Compound & Space group & Case & Method & Result \\
\hline
cubic Li$_2$PdIn & F$\bar{4}$3m, No. 216 & - & DFT-PBEsol & density of states within about 0.2 eV of the Fermi level 0.370 states/eV per atom; mean Fermi velocity 8.846 10⁵ m/s \\
CuAu-type NaBi & - & at 1.5 GPa & DFT-PBEsol & change in volume -4.244 % \\